{"formula": "Lu2PdAg", "sg": "P4/mmm", "xc": "HSE03", "DOS near E_F (about ±0.2 eV) [states/eV per atom]": 0.467, "G_VRH [GPa]": 35.73, "aggregate Young's modulus Y (VRH) [GPa]": 93.82, "elastic constant C11 [GPa]": 140.1, "elastic constant C12 [GPa]": 53.54, "elastic constant C13 [GPa]": 62.62}
{"formula": "CaGa4P4S", "sg": "R3m", "xc": "HSE06 hybrid DFT", "remark": "doubtful: it includes the strain energy of another functional's geometry", "formation enthalpy [eV/atom]": -0.72}
{"formula": "ScAlN2", "sg": "R-3m", "xc": "HSE06 hybrid DFT", "calculated E_gap [eV]": 1.89}
{"formula": "Al2BAs2Sb", "sg": "Imm2", "xc": "PET-OMat-S+D3(BJ) (machine-learned potential)", "G_VRH [GPa]": 47.04, "aggregate Young's modulus Y (VRH) [GPa]": 117.9, "Poisson's ratio (Voigt–Reuss–Hill average)": 0.254, "empirically predicted hardness H_V [GPa]": 7.103, "longitudinal wave speed c_L in a polycrystal [km/s]": 5.695, "polycrystalline transverse sound velocity [km/s]": 3.272}